Computed values

| Compound | System | Method | Remark | Result |
|---|---|---|---|---|
| OH⁻-induced Si-H bond rupture in the Si(GeH3)3-H cluster of SiGe, with N(CH3)4⁺, in water | 3 additional explicit water molecules, 1 M preassociated etchant, associative pathway | PBE0-D3(BJ)/SMD//B3LYP-D4 | this method missed its lab check; the change with temperature is unreliable | log10(k_Eyring/s⁻¹) per bond at 80 °C with 1 mol/L pre-associated etchant 0.0 |
| NH3-aided aqueous reaction of water with the SiGe model cluster SiH(GeH3)2-GeH3 that breaks the Si–Ge bond | 3 more waters included explicitly, 1 mol dm⁻³ etchant, proceeds directly with no adduct | ωB97M-V/C-PCM//B3LYP-D4 | this method missed its lab check; the change with temperature is unreliable; ωB97M-V's barriers for Ge and SiGe are far above those from measured etch rates | per-bond log10 TST rate (rate in s⁻¹) for 1 M etchant at T = 80 °C -1.3 |
| H3O⁺-promoted hydrolysis of the Si–O bond in the Zr silicate model cluster SiF3-OZr(OH)3 in water | extra explicit waters: 3, etchant: 1 M, mechanism: associative | ωB97M-V/C-PCM//B3LYP-D4 | this method missed its lab check; the change with temperature is unreliable; the metal has fewer neighbors than in many solids, so may react far more easily than its film; the metal may hold too few waters; forms with a further bridge, which can be much lower, were left out | per-bond log10 TST rate (rate in s⁻¹) for 1 M etchant at T = 80 °C 2.4; per-bond log10 TST rate (rate in s⁻¹) for 1 M etchant at T = 160 °C 3.9 |
| Si–N bond cleavage in Si(NH2)3-N(CH3)SiH3 (a cluster model of SiCN) by H3PO4 in aqueous solution | extra explicit waters: 3, etchant: 1 M, mechanism: associative | PBE0-D3(BJ)/SMD//B3LYP-D4 | this method missed its lab check; the change with temperature is unreliable; probably overstates the barrier, as another protonated group would leave first; ωB97M-V's Si-N barriers are far below those from measured etch rates | per-bond log10 TST rate (rate in s⁻¹) for 1 M etchant at T = 80 °C 5.2; per-bond log10 TST rate (rate in s⁻¹) for 1 M etchant at T = 160 °C 6.5 |
| aqueous GeH2F-SiH3 + OH⁻ reaction (Ge–Si cleavage, SiGe cluster model) | extra explicit waters: 3, etchant: 1 M, mechanism: associative | r2SCAN-D4/SMD//B3LYP-D4 | this method missed its lab check; the change with temperature is unreliable; ωB97M-V's barriers for Ge and SiGe are far above those from measured etch rates | per-bond log10 TST rate (rate in s⁻¹) for 1 M etchant at T = 80 °C -1.1 |
| the aqueous cleavage of the Nb-N bond of NbO(OH)2-NHNbO(OH)2 (a cluster model of the oxidised surface of a nitride of Nb) by HF | 3 further explicit waters, etchant at 1 mol/L, a path on which the metal first binds the new group | r2SCAN-D4/SMD//B3LYP-D4 | this method missed its lab check; the change with temperature is unreliable; the metal has fewer neighbors than in many solids, so may react far more easily than its film; the metal may hold too few waters; ωB97M-V's barriers on metals are below measured ones; forms with a further bridge, which can be much lower, were left out | per-bond log10 TST rate (rate in s⁻¹) for 1 M etchant at T = 80 °C 8.8 |
| aqueous Ti-O scission with the HF/H3O⁺ pair as the etchant (TiF3-OTi(OH)3 cluster for TiO2) | 3 additional explicit water molecules, 1 M preassociated etchant, incoming ligand binds to the metal first | ωB97M-V/C-PCM//B3LYP-D4 | this method missed its lab check; the change with temperature is unreliable; the metal has fewer neighbors than in many solids, so may react far more easily than its film; the metal may hold too few waters; ωB97M-V's barriers on metals are below measured ones; forms with a further bridge, which can be much lower, were left out | log10(k_Eyring/s⁻¹) per bond at 80 °C with 1 mol/L pre-associated etchant 4.3 |
| the aqueous oxidation of the Ge-Ge bond of Ge(GeH3)(OH)2-GeH3 (a cluster model of germanium) by peracetic acid | 3 further explicit waters, etchant at 1 mol/L, multistep oxidation | r2SCAN-D4/SMD//B3LYP-D4 | this method missed its lab check; B3LYP-D4 and ωB97M-V disagree, so the saddle may be misplaced; ωB97M-V's barriers for Ge and SiGe are far above those from measured etch rates | per-bond log10 TST rate (rate in s⁻¹) for 1 M etchant at T = 25 °C 1.5 |